Relaxed structures from a DFT study of interstitial H near the interface of amorphous ZrO2 on amorphous Al2O3

They can include metastable forms and reference structures, such as a clean host or a free molecule. Learned potentials proposed many of the starting structures, and made any amorphous part.

A periodic cell (Al104HO316Zr80, charge -1), relaxed in HSE06:
501
Lattice="11 11 0 -11 11 0 0 0 23.5601" pbc="T T T"
Al 3.261 7.121 0.124
Al 3.273 18.136 0.086
O 0.691 4.499 0.167
Zr 0.005 6.544 0.192
O 0.697 15.516 0.158
Zr 0.003 17.56 0.166
Zr 1.089 9.463 0.41
Zr -6.38 13.24 0.431
Zr 4.624 13.233 0.425
Zr 1.094 20.465 0.4
O -1.401 3.08 0.536
O -3.884 7.272 0.473
O 7.105 7.28 0.483
O -1.397 14.084 0.528
O 3.713 5.401 0.582
O -8.716 11.147 0.589
O 2.279 11.148 0.594
O 3.721 16.413 0.557
Zr -2.881 12.792 0.812
Zr 8.115 12.778 0.801
Zr -6.53 9.979 1.046
O -0.921 8.273 1.077
Zr -2.958 8.911 1.058
Zr 8.029 8.93 1.071
Zr 4.467 9.983 1.063
O -0.916 19.284 1.06
O 1.627 7.547 1.301
O 1.645 18.558 1.273
O -6.638 7.753 1.435
O -2.436 10.942 1.418
O 8.575 10.937 1.403
O 4.362 7.746 1.46
O -3.605 5.003 1.591
O -3.595 16.009 1.597
O 0.85 1.942 1.685
O -4.701 9.802 1.742
O 0.857 12.958 1.686
O 6.294 9.81 1.767
Zr -5.687 5.761 1.911
Zr 5.324 5.767 1.913
O -6.659 12.055 1.992
O 4.312 12.057 1.994
O -6.012 14.649 2.012
O 4.977 14.654 2.013
O -0.797 5.841 2.12
O -0.786 16.855 2.113
Zr -0.01 3.803 2.175
Zr 0.003 14.824 2.175
O 0.733 9.814 2.396
O 0.74 20.816 2.39
O 6.919 12.603 2.52
O -4.043 12.617 2.586
O -7.697 9.847 2.687
O 3.299 9.849 2.707
Zr -8.925 11.583 2.767
Zr 2.075 11.59 2.772
O 1.581 4.314 3.12
Zr -0.358 8.048 3.076
O -2.518 8.941 3.116
O 8.486 8.947 3.119
O 1.582 15.328 3.14
Zr -0.378 19.064 3.068
Zr 2.962 18.91 3.247
Zr 2.974 7.912 3.271
Zr -2.735 5.34 3.39
O 3.921 6.117 3.398
O -4.356 6.694 3.384
O 6.642 6.698 3.383
Zr -3.585 10.777 3.413
Zr -2.728 16.341 3.4
O 3.913 17.114 3.386
Zr 7.4 10.807 3.456
O -1.529 3.601 3.567
Zr -5.821 13.373 3.6
Zr 5.185 13.362 3.591
O -1.527 14.596 3.562
O 1.249 7.074 3.925
O 1.232 18.103 3.929
O -7.701 12.57 4.119
O 3.299 12.574 4.126
O -1.956 11.694 4.22
O 9.079 11.732 4.159
O -4.058 14.924 4.21
O 6.945 14.923 4.221
O -1.62 6.947 4.39
O -1.614 17.952 4.384
O -4.911 9.594 4.475
O 6.062 9.562 4.466
O -10.016 11.731 4.466
O 0.99 11.717 4.483
Zr 2.668 4.966 4.629
Zr 2.695 15.953 4.649
O -6.586 14.896 4.707
O 4.431 14.88 4.733
Zr -3.534 7.951 4.88
Zr 7.469 7.96 4.863
O -0.093 8.95 4.968
O 6.537 12.388 5.02
Zr -2.652 13.487 5.008
Zr 8.352 13.492 5.004
O -0.123 19.962 4.973
O -7.516 8.403 5.114
O -4.527 12.465 5.146
O 3.47 8.389 5.152
Zr -0.593 10.818 5.537
Zr 10.389 10.839 5.513
O 8.463 9.694 5.642
O 1.829 3.385 5.676
O -3.492 5.989 5.733
O -2.486 9.609 5.685
O 1.842 14.375 5.684
O -3.469 16.982 5.691
Zr -8.667 12.391 5.969
Zr 2.348 12.38 5.984
Zr 5.847 15.728 6.03
Zr -5.153 15.751 5.984
Zr -0.082 7.146 6.078
Zr -0.057 18.148 6.056
O 1.621 5.92 6.166
Zr 4.795 9.448 6.16
Zr -6.214 9.452 6.152
O 1.641 16.918 6.171
O -0.998 1.914 6.271
O -0.77 5.172 6.302
O -6.858 11.416 6.318
O 4.171 11.412 6.305
O -0.98 12.918 6.268
O -0.752 16.175 6.296
O 4.177 5.893 6.471
O 4.18 16.888 6.478
O 6.528 8.324 6.65
O -3.25 3.476 6.682
O -4.494 8.333 6.656
O -3.242 14.483 6.673
O -9.72 10.862 6.768
O 1.294 10.854 6.79
Zr 0.765 4.132 7.236
O 4.917 14.232 7.241
O -6.086 14.263 7.191
Zr 0.774 15.12 7.239
O 1.123 8.089 7.449
O 1.13 19.09 7.445
Zr -2.48 5.248 7.526
Zr -5.24 12.419 7.454
Zr -2.466 16.251 7.501
Zr -3.181 9.714 7.579
Zr 7.822 9.717 7.57
O -1.063 10.46 7.596
O 9.919 10.466 7.571
O -3.207 11.815 7.648
Zr 5.712 12.383 7.586
O -1.581 18.306 7.62
Zr 2.897 6.906 7.678
O -1.577 7.292 7.652
O 7.761 11.818 7.69
Zr 2.899 17.893 7.703
O 1.581 2.31 7.924
O -5.169 10.368 7.927
O 1.594 13.31 7.931
O -4.547 5.245 8.01
O -7.21 8.732 7.958
O 3.782 8.73 7.971
O 5.828 10.323 7.954
O -4.535 16.292 7.958
Zr -1.44 1.609 8.258
Zr -1.414 12.6 8.25
O -0.962 3.728 8.414
O -0.954 14.713 8.406
Zr 0.742 20.886 8.447
O 1.578 5.457 8.54
Zr 0.763 9.865 8.474
O 1.581 16.442 8.553
O -6.964 12.026 8.926
O 3.983 11.965 8.884
Zr -5.86 15.236 9.018
Zr 5.134 15.185 9.093
O -4.798 13.432 9.219
O 6.144 13.375 9.328
O 4.128 6.06 9.443
O -0.013 0.72 9.525
O -2.373 5.588 9.547
O -2.62 9.252 9.475
O 8.402 9.255 9.462
Zr -6.671 10.056 9.534
O 0.03 11.725 9.526
O -2.344 16.572 9.525
O 4.123 17.037 9.455
Zr 4.327 10.025 9.578
O 3.258 3.643 9.742
O -8.792 10.446 9.777
O 2.211 10.404 9.831
Zr -8.727 12.794 9.789
Zr 2.277 12.772 9.805
O 3.238 14.633 9.796
Zr -1.516 7.444 9.912
Zr -1.496 18.432 9.878
O 0.076 8.701 10.048
O 0.087 19.711 10.031
O -2.032 2.195 10.113
O -2.014 13.17 10.112
O -5.222 8.529 10.162
O 5.795 8.503 10.185
O 2.32 7.402 10.293
O 2.319 18.405 10.266
Zr 2.188 5.335 10.475
Zr 2.155 16.335 10.501
O 0.877 3.741 10.64
Zr -1.365 4.073 10.608
O 0.856 14.71 10.633
Zr -1.36 15.049 10.602
O 5.837 10.948 10.711
O -5.16 10.964 10.701
O -0.358 6.063 11.087
Zr -6.518 7.294 11.072
Zr 4.504 7.269 11.104
Zr -5.396 12.903 11.089
O 5.609 15.019 11.131
O -5.386 15.055 11.055
O -0.304 17.056 11.06
Zr -3.702 9.621 11.183
Zr 7.319 9.616 11.168
Zr 5.652 12.868 11.287
O -7.34 9.136 11.433
Zr -0.82 0.886 11.479
O 3.691 9.101 11.469
Zr -0.78 11.855 11.467
O -7.302 12.632 11.465
O 3.724 12.571 11.474
O -2.509 18.808 11.537
O -2.527 7.864 11.593
Zr 1.585 8.942 11.593
Zr 1.561 19.96 11.555
O 1.296 1.46 11.739
O 1.317 12.434 11.755
O -2.747 11.328 11.906
O 8.209 11.38 11.909
O -2.727 4.476 12.107
O -2.727 15.459 12.099
O -0.801 2.774 12.237
O 3.263 5.909 12.199
O -4.807 6.599 12.163
O 6.207 6.562 12.185
O 3.269 16.952 12.2
Al -4.434 4.875 12.262
O -0.02 10.113 12.288
O -0.793 13.738 12.252
Al -4.442 15.83 12.259
O -0.039 21.127 12.279
Al 0.901 3.197 12.365
Al 0.913 14.168 12.36
Al -0.184 17.273 12.835
Al -0.214 6.279 12.855
Al -8.268 12.239 12.919
O -4.526 13.095 12.902
O 1.129 7.453 12.995
Al 2.768 12.21 12.956
O 1.152 18.476 12.989
Al -3.431 7.362 13.117
O 7.129 9.081 13.115
O 6.428 13.063 13.093
Al -3.38 18.322 13.09
O 0.698 4.795 13.224
O -4.012 9.116 13.152
O 0.736 15.793 13.181
O -8.896 10.51 13.41
O 2.124 10.462 13.43
Al -2.883 12.333 13.487
Al 8.077 12.35 13.541
O 2.222 13.892 13.548
O 2.203 2.893 13.564
O -1.868 6.328 13.678
O -1.835 17.284 13.651
Al 2.752 6.571 13.815
O -6.76 11.669 13.83
O -1.173 11.747 13.83
O 9.842 11.793 13.811
Al 2.779 17.625 13.81
O 4.224 11.656 13.908
O -4.312 4.759 14.015
O -4.344 15.628 14.016
Al -2.554 4.584 14.127
Al -10.687 10.697 14.058
Al 0.336 10.675 14.057
Al -2.56 15.558 14.118
O -7.466 8.248 14.151
O 3.462 8.164 14.174
O -2.341 2.853 14.441
Al -7.431 10.057 14.438
Al -5.367 12.544 14.392
O -2.349 13.822 14.419
Al 3.597 9.998 14.508
O 4.412 5.88 14.627
O 4.41 16.976 14.633
O 7.13 11.399 14.731
O -3.964 11.471 14.69
Al 6.912 9.643 14.779
Al -4.127 9.699 14.829
Al 5.586 12.396 14.755
Al 1.531 15.082 14.827
Al 1.517 4.073 14.86
O 6.842 7.295 14.857
O -4.206 7.379 14.912
O 0.83 1.2 15.121
Al -0.79 2.133 15.091
Al 4.914 7.567 15.147
O 0.839 12.199 15.064
Al -0.784 13.124 15.066
Al -6.092 7.624 15.193
O 5.239 9.402 15.184
O 1.968 16.83 15.239
O 1.964 5.804 15.262
Al -5.565 15.647 15.277
Al 5.457 15.752 15.254
O -5.805 9.534 15.424
O -0.187 9.652 15.4
O -0.208 20.652 15.382
O -0.18 3.841 15.5
O -5.766 13.852 15.523
O 5.216 14.033 15.459
O -0.185 14.849 15.452
O -2.762 9.203 15.837
O 8.228 9.158 15.857
O -2.564 5.24 15.976
O -7.952 10.799 15.967
O 3.027 10.753 16.033
O -2.575 16.201 15.964
Al -2.787 7.339 16.099
Al -2.813 18.314 16.097
O 2.381 3.183 16.189
Al -8.828 12.335 16.247
Al 2.158 12.321 16.213
O 2.356 14.184 16.164
O -1.015 7.104 16.399
O -1.036 18.081 16.386
Al -1.662 10.434 16.545
Al 9.266 10.438 16.543
O -1.386 12.235 16.483
O 9.573 12.23 16.484
Al -0.768 5.199 16.621
O 5.291 11.92 16.617
Al -0.782 16.185 16.601
Al 0.067 8.478 16.695
Al 0.02 19.477 16.677
O 4.366 7.35 16.824
O -6.658 7.426 16.856
Al 2.241 6.245 16.996
O -5.155 15.866 17.048
Al 2.204 17.243 16.986
O 5.857 15.959 17.05
Al -6.653 10.333 17.182
Al 5.462 13.561 17.187
Al -5.52 13.465 17.303
O 1.593 18.921 17.333
O 1.607 7.896 17.368
O -5.747 11.793 17.395
Al -3.369 4.69 17.507
Al 4.239 10.688 17.451
O -3.764 13.846 17.516
O 7.21 13.884 17.514
Al -3.372 15.639 17.49
O 0.683 16.49 17.537
O 0.7 5.49 17.554
O -3.635 7.184 17.687
Al -2.506 12.659 17.745
Al 8.454 12.677 17.737
O -3.68 18.205 17.671
O -0.628 9.731 17.821
O -2.974 10.979 17.821
O 7.961 11.003 17.828
O -0.679 20.732 17.805
O 2.413 12.534 17.918
Al 2.518 3.39 17.98
Al -5.375 7.661 18.005
Al 5.585 7.75 17.985
O -8.552 12.544 17.955
Al 2.506 14.369 17.951
O -1.445 4.374 18.116
O 3.172 5.195 18.085
O 5.522 9.516 18.131
O -1.441 15.366 18.108
O 3.155 16.2 18.064
O -5.44 9.392 18.202
O -8.029 10.07 18.401
O 2.851 10.044 18.464
O 4.384 14.19 18.499
Al 4.891 5.042 18.615
O -6.618 14.192 18.586
Al 4.866 16.012 18.603
Al 2.07 8.622 18.927
Al -4.076 10.228 18.924
H 4.479 11.691 18.888
Al 2.115 19.655 18.87
Al 6.914 10.216 18.959
O 1.143 14.54 19.145
O 1.145 3.547 19.156
Al 0.113 5.042 19.232
Al 0.121 16.029 19.22
O -3.425 16.11 19.223
O -1.928 2.058 19.311
O -3.416 5.117 19.253
O 5.312 6.657 19.345
O -1.911 13.069 19.321
O -5.706 6.607 19.354
Al -0.292 10.394 19.439
Al -3.05 17.939 19.447
Al -0.326 21.386 19.417
Al -3.011 6.944 19.468
Al -8.342 11.505 19.455
Al 2.77 11.514 19.487
O -1.288 6.798 19.685
O -3.335 8.831 19.724
O 7.608 8.808 19.724
O -1.315 17.852 19.665
Al -2.225 3.834 19.775
O -10.166 11.634 19.769
O 0.87 11.628 19.79
Al -2.223 14.842 19.771
O 0.645 19.976 19.82
O 0.606 8.949 19.872
O 1.088 6.213 20.206
O 2.994 7.898 20.216
O 1.088 17.232 20.17
O 3.008 18.924 20.178
O -4.324 11.42 20.285
O 6.677 11.397 20.321
Al 0.981 2.313 20.41
Al 0.987 13.293 20.398
O 5.295 15.439 20.418
O -5.704 15.478 20.439
O -8.267 13.003 20.475
O 2.734 13.029 20.478
Al -0.038 7.518 20.637
O -1.568 10.808 20.567
O 9.416 10.779 20.56
Al -7.049 14.234 20.567
Al 3.947 14.233 20.592
Al -0.034 18.544 20.592
Al -2.767 12.289 20.715
Al 8.226 12.279 20.716
O -0.785 15.234 20.745
O -0.781 4.199 20.752
O -7.282 10.631 20.766
O 3.625 10.59 20.92
Al 2.652 6.296 21.045
O 7.786 14.036 21.045
O -3.211 14.05 21.048
Al 2.653 17.316 21.016
Al -5.322 6.08 21.162
Al 5.671 6.098 21.186
O -3.767 6.948 21.181
O -3.759 17.929 21.194
O 2.951 4.519 21.377
Al -3.78 8.682 21.427
Al 7.203 8.664 21.442
Al -7.067 8.876 21.392
Al 3.899 8.858 21.443
Al -5.758 11.284 21.444
Al 5.201 11.26 21.445
O 2.955 15.54 21.362
O -5.965 13.244 21.597
O 5.021 13.235 21.617
O 5.614 9.337 21.701
O -5.365 9.363 21.699
O -6.71 6.957 21.937
Al -4.656 14.472 21.855
Al 6.342 14.455 21.85
O 4.281 6.945 21.972
O 0.431 2.406 22.12
O 0.428 13.416 22.112
O 0.021 8.029 22.338
Al -1.501 10.641 22.315
Al 9.496 10.622 22.314
O 0.022 19.045 22.301
O -2.56 12.027 22.489
O 8.461 12.026 22.481
Al -0.689 3.84 22.57
O -4.66 5.068 22.579
O -2.625 9.309 22.599
O 8.361 9.304 22.601
Al -0.685 14.849 22.561
O -4.67 16.072 22.609
O 1.918 6.337 22.701
O 1.92 17.355 22.674
O -1.618 5.483 22.961
O -1.619 16.492 22.963
Al 2.461 4.537 23.142
O -7.905 8.929 23.061
O 3.079 8.904 23.116
O 0.024 10.941 23.093
Al 2.463 15.548 23.126
O 0.031 21.933 23.074
O 5.079 11.343 23.239
O -5.946 11.352 23.222
Al 1.246 1.536 23.513
O 2.743 2.77 23.467
Al -3.296 5.706 23.509
Al 1.246 12.541 23.51
O -4.443 13.693 23.51
O 6.557 13.702 23.504
O 2.749 13.779 23.456
Al -3.294 16.72 23.516
